methylated a-SiO2 (SiOCH model) with 2.8 Si-CH3 and 1.4 OH per nm², NH3 adsorbed on a full inhibitor layer of (dimethylamino)trimethylsilane (bound by SiMe3(NMe2) + H* → SiC3H9* + C2H7N; 0.7 per nm²), 1.45 nm² supercell | transition-state theory on optB88-vdW//r2SCAN+rVV10 (remark: r2SCAN+rVV10 missed its lab check on layers' densities and losses; one patch of a glass that a learned potential made; the slab may have a lower form) | Arrhenius activation energy of molecular desorption (250 °C): 0.32 eV | log10 of the rate constant of molecular desorption in s⁻¹ (150 °C): 10.2 | log10 of the rate constant of molecular desorption in s⁻¹ (250 °C): 11.0 | log10 of the rate constant of molecular desorption in s⁻¹ (350 °C): 11.5 | log10 of the rate constant of molecular desorption in s⁻¹ (450 °C): 11.8
Sr substituting for Hf paired with an O vacancy at the 180° domain wall on (010) in polar orthorhombic (Pca2₁) Hf0.5Zr0.5O2, with the tetragonal pattern reversed and the polar layers in register, which is locally Pbca, cations ordered in planes that alternate along c, charge 0, defect at (0, 0, 0) and (0.25, -0.25, 0.25) of the non-polar parent's cell, 3-fold O site, one defect per 53 Å² of wall | HSE06 on r2SCAN+rVV10 geometries (remark: not checked against measurements) | binding energy to the wall (positive if they attract): 0.124 eV | size of its energy difference between the two domains: 0.001 eV